Calculated properties

RPBE predicts that delta-V2LiO5 (space group Cmcm) has a density of states within about 0.4 eV of the Fermi level of 0.254 states/eV per atom.

DFT-PBEsol gives h-BN (space group P63/mmc) (+3.38% shear strain between [11-20] and [1-100]) a computed band gap of 3.42 eV. When unstrained BN (hexagonal, P63/mmc) is measured, the band gap is 6.5 eV (approximate value).

DFT-PBE predicts that Ti2LaKO6 (space group Amm2) has a lattice constant a of 7.861 Å, a lattice constant b of 5.586 Å, a lattice constant c of 5.605 Å, a density of 4.989 g/cm³, a mean distance to the nearest neighbour of 2.067 Å and a shortest distance from O to its first shell of neighbours of 1.895 Å.

DFT-PBE predicts that NaCl-type MgSe has an electron effective mass of 0.29 electron masses.

DFT (r2SCAN) predicts that NbTa2C3 (space group P-62m) (at 10 GPa) has a lattice constant a of 5.224 Å, a lattice constant c of 2.843 Å, a density of 12.13 g/cm³, a mean distance to the nearest neighbour of 2.246 Å and a mean distance from the Ta site to its 6 nearest neighbours of 2.244 Å.

MACE-MPA-0 (machine-learned potential) predicts that NbHfO4 (space group I4_1/a) (remark: without LO-TO splitting) has a highest zone-center phonon of 628 cm⁻¹.

vdW-DF2 predicts that AgAu3Pd2 (space group C2/m) (+0.5% biaxial strain in the (001) plane) has a density of states within about 0.2 eV of the Fermi level of 0.365 states/eV per atom, an energy relative to the unstrained cell of 0.313 meV/atom and a mean in-plane stress, positive in tension of 0.570 GPa.

DFT-PBEsol predicts that MoNbTiN3 (space group P3m1) has a lattice constant a of 2.994 Å, a lattice constant c of 7.634 Å, a density of 7.810 g/cm³ and a mean distance to the nearest neighbour of 2.126 Å.

PET-OMat-S (machine-learned potential) predicts that Be3SbBi (space group Pmm2) has a formation energy of 0.42 eV per atom.

DFT (r2SCAN) predicts that Ga3P2As (space group I-4m2) (on the lattice of In3P2As) has an elastic constant C44 of 24.32 GPa, a Poisson's ratio (Hill average) of 0.013, a longitudinal speed of sound in a polycrystal of 4.096 km/s, a transverse speed of sound in a polycrystal of 2.876 km/s and an elastic Debye temperature of 311.3 K.

DFT-PBEsol predicts that ordered BaTe0.25Se0.75 (space group Pm-3m) has a shear modulus (Hill average) of 21.45 GPa, a Young's modulus (Hill average) of 53.99 GPa, an elastic constant C11 of 88.60 GPa, an elastic constant C12 of 11.58 GPa and an elastic constant C44 of 14.19 GPa.

RPBE predicts that Mg2CdZnO4 (space group P4mm) (remark: without LO-TO splitting) has a highest zone-center phonon of 543 cm⁻¹.

r2SCAN+rVV10 gives Ge2SbAuTe5 (space group P3m1) (+2% biaxial strain in the (0001) plane) a density of states within about 0.2 eV of the Fermi level of 0.534 states/eV per atom.

PET-OMat-S (machine-learned potential) gives Pd3CoFe3 (space group Cm) (remark: without LO-TO splitting) a highest zone-center phonon of 242 cm⁻¹.

DFT-PBEsol gives cubic ZrO2 (space group Fm-3m) a hole mass (harmonic mean over directions) of 0.701 m_e.

DFT-PBE predicts that Fe6W7B8 (space group P2/m) has a volume of 10.3 Å³ per atom.

GW (G0W0 from PBE) gives Y2O2Se (space group I4/mmm) (at 6 GPa) a computed smallest direct gap of 3.835 eV.

DFT-PBEsol predicts that NiPt2Fe3 (space group P4/mmm) (on the lattice of Fe3Co2Ni) has a magnetic moment of 1.51 μB per atom.

DFT (LDA) gives AuSbAsCl (space group P3m1) a density of states within about 0.2 eV of the Fermi level of 0.412 states/eV per atom.

MACE-MPA-0 (machine-learned potential) gives SnGe6Si3 (space group Cm) (+1.2% uniaxial strain along [100]) an energy relative to the unstrained cell of 1.153 meV/atom and a uniaxial stress, positive in tension of 1.310 GPa.

DFT-PBEsol gives NiPd2PtSi4 (space group Pm) (at 4.5 GPa) a lattice constant a of 5.414 Å, a lattice constant b of 3.443 Å, a lattice constant c of 5.860 Å, a density of 8.801 g/cm³, a mean distance to the nearest neighbour of 2.359 Å and a shortest distance from Pd to its first shell of neighbours of 2.389 Å.

rVV10 predicts that Pb2SiN2Cl2 (space group C2/m) (at 2 GPa) has a lattice constant a of 11.14 Å, a lattice constant b of 3.829 Å, a lattice constant c of 7.042 Å, a density of 6.110 g/cm³, a mean distance to the nearest neighbour of 2.215 Å and a shortest distance from N to its first shell of neighbours of 1.642 Å.

PET-OMat-S (machine-learned potential) predicts that InWO3 (space group Pm-3m) (-1.5% uniaxial strain along [001]) (remark: without LO-TO splitting) has a highest zone-center phonon of 549 cm⁻¹.

DFT-PBE predicts that HfV3Si3Ge (space group Pm) has a volume of 14.7 Å³ per atom.